First-principles data

## InGaZnO4 (amorphous, quench rate = 270 K/ps), O atom (bonded to 3 In and 1 Zn; 3.06 Å from the defect) at an O vacancy (charge 0; the missing O was bonded to 1 In, 1 Ga and 1 Zn; nearest metals Zn at 1.3 Å, Ga at 2.0 Å, In at 2.4 Å, Ga at 3.2 Å and Ga at 3.5 Å)
LAK on r²SCAN geometries results
remark: such values missed their lab check; a learned potential made the glass
¹⁷O quadrupole coupling constant (C_Q): 1.80 MHz